monoclinic CuNiO2 (space group C2/m, monoclinic), biaxial ε_∥ = +0.5%, (001) plane by DFT (r2SCAN) (remark: doubtful) → cell length a 5.450 angstrom, length of lattice vector b 2.834 angstrom, c 5.559 angstrom, ρ 6.679 g/cc, nearest-neighbor distance averaged over all atoms 1.987 angstrom, shortest Cu nearest-neighbour distance 1.967 angstrom